Calculations on thermal ALD of Ir on Ir(111) from IrH(CO)4, then (CH3)3CNH2 (doses: 10 Pa for 2 s then 100 Pa for 10 s, with 5 s purges) with a mean-field microkinetic model on r2SCAN+rVV10//rev-vdW-DF2 (worse than guessing on published processes) (remark: this model missed its lab check; the model has no sink for the precursor's carbon, so any that stays limits growth; unlimited, CVD-like growth from an endless supply of gas, with solid C favoured) yield a net Ir growth per cycle at 200 °C of 130 atoms/nm², a net Ir growth per cycle at 300 °C of 17000 atoms/nm² and a net Ir growth per cycle at 400 °C of 120000 atoms/nm².